Computed values

SiHI* → SiH* + I* step on the Si-terminated RhSi(011) slab (MnP prototype, axes b < a < c) / r2SCAN+rVV10//rev-vdW-DF2 (remark: the same calculation in rev-vdW-DF2 missed its lab check) / barrier height from the adsorbed reactant to the transition state 0.30 eV
first intermediate in the aqueous cleavage of the Ge-O bond of GeF3-OSiH3 (a cluster model of SiGe's oxide) by OH⁻, 3 further explicit waters, etchant at 1 mol/L, associative path; at this point: adduct / B3LYP-D4/C-PCM / distance between the central Ge and the leaving O 1.800 angstrom
freestanding (110)-oriented rutile GeO₂ (P42/mnm) film 4 cation layers thick, uncapped, biaxial strain: +2% / one-shot HSE06 on r2SCAN+rVV10 orbitals and geometries (remark: not checked against measurements) / surface energy per unit area (mean of both faces, relative to the equally strained crystal) 1.05 J/m2 / energy relative to the bulk rutile (P42/mnm) phase without strain 359.7 meV per cation / energy of the equally strained crystal that it was cut from relative to the bulk rutile (P42/mnm) phase without strain 55.0 meV per cation
O vacancy in an Mo(110)–a-SiO₂–Mo(110) sandwich containing 1.8 surplus O atoms per nm², in a-SiO₂, 7.7 Å from the outermost atomic plane of the electrode at interface 2, coordinated by 2 Si, 8.9×10¹³ cm⁻² / r2SCAN meta-GGA (remark: one site in one model) / equilibrium defect charge state at the electrode's Fermi level 0.00 e / Bader charge transfer from defect to electrode, in electrons gained by the electrode -0.04 / smallest Si-Si separation across the vacancy 2.41 angstrom
InGaZnO₄ (amorphous, quench rate = 270 K/ps), O atom (neighbours Ga at 1.85 Å (which has 4 O), Ga at 1.96 Å (4 O), Zn at 2.00 Å (4 O); 2.29 Å from the defect) at an O vacancy (charge +2; the missing O was bonded to 1 In, 1 Ga and 1 Zn; nearest metals In at 1.9 Å, Zn at 2.0 Å, Ga at 2.5 Å, Ga at 3.1 Å and Ga at 3.3 Å), spectrum broadened by 1 eV, photon energies calibrated using the experimental ZnO peak / r2SCAN with half a core hole (remark: such values missed their lab check; a learned potential made the glass) / oxygen K-edge XAS onset (0.25 Mb cross-section threshold) 532.24 eV / spectral centroid Ec of the oxygen K-edge absorption in the range 528 to 548 eV 538.84 eV / X-ray absorption peak energy Ep (O K edge, 1st of 4 peaks) 534.7 eV / position of the 2nd of 4 oxygen K-edge absorption peaks 536.6 eV / energy of the 3rd of 4 absorption maxima at the oxygen K edge 541.5 eV / energy of the 4th of 4 peaks in the oxygen K-edge X-ray absorption spectrum 546.6 eV
gas-phase reaction ZrCl2(OH)2 → ZrCl2(OH) + OH / ωB97M(2)//PBE0-D3(BJ) (remark: not checked against measurements) / bond dissociation enthalpy, ΔH_298 524.3 kJ/mol
gaseous Ta(allyl)Cl4⁺, doublet, rearranged, cation of: (allyl)tetrachlorotantalum / ωB97X-D3(BJ) / shortest d(Ta–C) 2.570 angstrom / shortest d(Ta–Cl) 2.228 angstrom
gaseous PdCl / PBE0-D3(BJ) / dipole moment μ 4.81 D / highest occupied molecular orbital eigenvalue, ε_HOMO -7.28 eV / calculated HOMO–LUMO gap 3.23 eV / ZPE correction to the electronic energy 2.2 kJ/mol / S°(298 K) 251 J/(mol K) / harmonic frequency of the strongest IR band 360 1/cm
Al–amidinate bond cleavage in Al(CH₃CH(CH₂)CH₃)(Me-amd)* yielding Al(CH₃CH(CH₂)CH₃)* + Me-amd* on NiAl(110) with Al/Ni termination, Me-amd: N,N'-dimethylacetamidinate / RPBE//rev-vdW-DF2 (remark: the saddle has no imaginary mode on a rigid slab) / barrier height from the adsorbed reactant to the transition state 0.81 eV
baddeleyite (ZrO₂), N_O-Cl_O, charge 0, on the O site with 3 Zr at 2.05 to 2.16 Å and the O site with 4 Zr at 2.15 to 2.27 Å, atom: Cl with 5 Zr at 2.44 to 3.29 Å and 9 O at 2.63 to 3.04 Å, part of the defect / r2SCAN meta-GGA / Cl Bader charge q (ground state) -0.69 e
reaction RhCl(CO)₃(g) → Rh(CO)₃(g) + Cl(g) / r2SCAN-D4//ωB97X-D3(BJ) (remark: not checked against measurements) / bond dissociation energy (BDE) at 0 K 3.65 eV
gas-phase reaction As(OtBu)3 → As(OH)(OtBu)2 + Me2C=CH2 / transition-state theory on ωB97M-V//PBE0-D3(BJ) (remark: not checked against measurements) / log10 of the high-pressure-limit rate constant in s⁻¹ at 200 °C -10.3 / log10 of the high-pressure-limit rate constant in s⁻¹ at 300 °C -6.0 / log10 of the high-pressure-limit rate constant in s⁻¹ at 400 °C -3.0
N solute at the Cu Σ5(310)[001] STGB (fcc), solute in interstitial positions, 1.24 per nm² of boundary area / LAK + Landauer transport (remark: the same calculation in r2SCAN missed its lab check on pure metals' clean boundaries; may not be converged) / ΔγGB (specific resistance change from the clean GB) 0.197 fΩ m² / resistance-area product 0.354 fΩ m² / mean reflection coefficient for electrons 28.8 % / G/A (Landauer) 0.8133 ×10¹⁵ S/m²
N on O's site in amorphous In-Ga-Zn oxide (In:Ga:Zn = 1:4:1), mean over 6 sites with 3 Ga around the replaced O / HSE06 hybrid DFT (remark: a learned potential made the glass; not checked against measurements, and a related check on crystals missed; the RPA puts such levels lower in energy) / (+/-) thermodynamic transition level below the conduction band edge 1.09 eV
gas-phase reaction RuCp2 + HF → RuCpF + CpH / transition-state theory on CCSD(T)//PBE0-D3(BJ) (remark: not checked against measurements; the saddle lies below the separated products; the barrier from the reactants' complex may be much higher) / log10(k_obs/s⁻¹) under pseudo-first-order conditions, 100 Pa co-reactant, 200 °C -19.5 / log10(k_obs/s⁻¹) under pseudo-first-order conditions, 100 Pa co-reactant, 300 °C -14.4 / log10(k_obs/s⁻¹) under pseudo-first-order conditions, 100 Pa co-reactant, 400 °C -10.9
dissociation step *Si(CH₃)₂ → *SiCH₃ + *CH₃ on the Al-terminated (001) facet of theta-phase CuAl₂ / harmonic transition-state theory on r2SCAN+rVV10//rev-vdW-DF2 (remark: the same calculation in rev-vdW-DF2 missed its lab check on barriers) / base-10 logarithm of the forward reaction rate constant in s⁻¹ at 200 °C 2.3 / base-10 logarithm of the forward reaction rate constant in s⁻¹ at 300 °C 4.1 / base-10 logarithm of the forward reaction rate constant in s⁻¹ at 400 °C 5.4 / common logarithm of the rate constant of the back reaction in s⁻¹ per site, at 300 °C and unit coverages 5.1